First-principles data

Q: What does r2SCAN+D3(BJ) give for 1T-HfS2?
A: The mean atomic volume is 22.2 A^3/atom.